| Formula | Symmetry | Functional | K0 [GPa] |
|---|---|---|---|
| C10H10CoN4O4 | P2_1/c, no. 14 | r2SCAN+rVV10 | 36 |
| La5IrGa2 | Pbam, no. 55 | DFT (r2SCAN) | 48 |
| Sr3Zn2Ge4 | C2/m, no. 12 | DFT (r2SCAN) | 52 |
| Ca2Pd3GaSi4 | P-4m2, no. 115 | DFT (r2SCAN) | 107 |
| Ti2Pd3 | C2/m, no. 12 | DFT (r2SCAN) | 168 |
| La2IrAu3Ge4 | P4mm, no. 99 | DFT (r2SCAN) | 115 |
| ScGaAl2 | P4/mmm | DFT (r2SCAN) | 92 |
| Ti3W2MoB4 | Amm2, no. 38 | DFT (r2SCAN) | 267 |
| C7H12Li2O11S | P-1 | r2SCAN+rVV10 | 28 |
| LaSeF | P-6m2, no. 187 | DFT (r2SCAN) | 86 |
| Ca2Ag5Ga2 | P4/mmm, no. 123 | DFT (r2SCAN) | 64 |
| Ni2FeTaO6 | R3, no. 146 | r2SCAN+U | 199 |